DFT results

HISS run on interstitial-type H defect near the boundary of non-crystalline HfO2 on non-crystalline InGa3Zn2O8, site in a-InGa3Zn2O8 at 1.2 Å from interface no. 2, bound to 1 O in the +1 state and to 2 Zn in the -1 state (remark: one site in one model; one charge is only metastable; the glass itself may hold the carrier; not converged with the cell's size; the same calculation in HSE06 missed its lab check) finished: +1/-1 trap level above the valence band edge of amorphous InGa3Zn2O8 = 3.95 eV
TASK run on complex of one oxygen vacancy and 2 hydrogen atoms near the a-Al2O3/a-InGa3Zn2O8 interface, 0.7 Å into the a-Al2O3 from interface 1 (remark: one site in one model; the passivant doesn't stay bonded at the defect; includes a wider rearrangement of the stack; an unsure charge correction; the same calculation in HSE06 missed its lab check) finished: +4/0 trap level above the valence band edge of amorphous InGa3Zn2O8 = 2.17 eV